First-principles data

monoclinic CuHf₂O₅ (No. 4) by DFT-r2SCAN -> net magnetization 0.00 μ_B/atom
monoclinic AlCuInTe₄ (No. 11) by r²SCAN+rVV10 -> net magnetization 0.00 μ_B/atom
Ti4NbN4 (I4/m) by DFT-r2SCAN -> net magnetization 0.00 μ_B/atom
monoclinic CuGe₃MgN₅ (No. 9) by DFT-r2SCAN -> net magnetization 0.00 μ_B/atom
monoclinic O₇Ti₅ (No. 12) by DFT-r2SCAN -> net magnetization 0.00 μ_B/atom
rhombohedral CuFe₂Zr (No. 160) by DFT-r2SCAN -> net magnetization 0.08 μ_B/atom
tetragonal F₁₆Li₄SbY₃ (No. 81) by DFT-r2SCAN -> net magnetization 0.00 μ_B/atom
rhombohedral MgNi₅Sc (No. 160) by DFT-r2SCAN (remark: the magnetic order is undecided) -> net magnetization 0.16 μ_B/atom
L12 CoNi3 (Pm-3m) by DFT-r2SCAN -> net magnetization 1.02 μ_B/atom [experiment: CoNi3 (Fm-3m): saturation moment per atom 0.9 μB (extrapolated to 0 K and infinite field, magnetic induction)]
orthorhombic OsPdS₃ (No. 33) by r²SCAN+rVV10 -> net magnetization 0.00 μ_B/atom
Al2MoSe4 (P1) by r²SCAN+rVV10 -> net magnetization 0.00 μ_B/atom
trigonal C₂Ca₂GaN₅ (No. 143) by DFT-r2SCAN -> net magnetization 0.00 μ_B/atom
Cu2As (P63/mmc) by r²SCAN+rVV10 -> net magnetization 0.00 μ_B/atom
orthorhombic Cu₂IrO₅Sr₂ (No. 64) by DFT-r2SCAN -> net magnetization 0.05 μ_B/atom
ZnPtCrO3 (P3m1) by r²SCAN+U (remark: the magnetic order is undecided) -> net magnetization 0.05 μ_B/atom
HfSi6 (Immm) by DFT-r2SCAN -> net magnetization 0.00 μ_B/atom
cubic F₆Fr₃Sc (No. 225) by DFT-r2SCAN -> net magnetization 0.00 μ_B/atom
orthorhombic CaGaNb₆ (No. 51) by DFT-r2SCAN -> net magnetization 0.00 μ_B/atom
Co2GeO5 (R32) by r²SCAN+U -> net magnetization 0.00 μ_B/atom
hexagonal LiBe₃AlC₂H₂ (No. 186) by DFT-r2SCAN -> net magnetization 0.00 μ_B/atom
orthorhombic FeLiN (No. 31) by DFT (LDA) -> net magnetization 0.00 μ_B/atom
rhombohedral AlMn₃NaO₈ (No. 166) by DFT-HSE06 (remark: the magnetic order is undecided) -> net magnetization 0.69 μ_B/atom
orthorhombic AsCdGaO (No. 29) by r²SCAN+rVV10 -> net magnetization 0.00 μ_B/atom
monoclinic Fe₂PdSb₆ (No. 4) by r²SCAN+rVV10 -> net magnetization 0.00 μ_B/atom